Simulation summary

Task: estimate the r²SCAN molecular dynamics result for the recoil ejection of SiHCl from the surface of Si0.5Ge0.5(100)-(2×1), with one H on each dimer atom, then modified (added HCl: 3.3 per nm²) (kick along the outward normal to the group SiHCl as a whole, which has 2 Si-Ge bonds to the surface and whose Si lies 3.49 Å below the highest atom, 1.22 nm² cell at 0 K, one trajectory after a recoil of 5.953 eV).
Answer: local moment μ(SiHCl) (within atomic spheres, t = 244 fs) 0.00 Bohr magnetons